Computed values

crystal & symmetry & case & method & remark & highest optical phonon frequency at Γ [cm^-1] \\
\hline
In2SnPb & I-4m2 & +2% uniaxial strain along [010], other dimensions held & DFT-PBEsol & without LO-TO splitting & 100 \\
CsRbAu$_2$Br$_2$F$_4$ & Cm, No. 8 & on the lattice of CsRbAu2Cl2F4 & PET-MAD-S 1.6 (machine-learned potential) & without LO-TO splitting & 584 \\
YSc4AlN6 & P-3m1 & - & PET-OMAD-S (machine-learned potential) & without LO-TO splitting & 654 \\
CaYZn$_4$ & Immm, No. 71 & - & DFT-PBEsol & without LO-TO splitting & 213 \\
Sb$_4$O$_2$S$_2$TeSe & Cm, No. 8 & +1% uniaxial strain along [010] & rVV10 & without LO-TO splitting & 532 \\
Rh$_2$CdHg$_3$ & Cmmm, No. 65 & - & PET-OMat-S (machine-learned potential) & without LO-TO splitting & 154 \\
chalcopyrite silver indium disulfide & - & +4.5% shear strain between [100] and [001] & DFT-HSE06 & without LO-TO splitting & 331 \\
BaCdCO$_3$F$_2$ & P6$_3$/m, No. 176 & on the lattice of BaZnCO3F2 & DFT-r2SCAN & without LO-TO splitting & 1498 \\